formula & space group & method & remark & energy of mixing from RuCoNi and RuCoRh in the Pmm2 structure [meV/atom] \\
\hline
Co2 Ni1 Rh1 Ru2 & Pmm2, orthorhombic & r2SCAN meta-GGA & doubtful: it includes the strain energy of another functional's geometry & -0.541 \\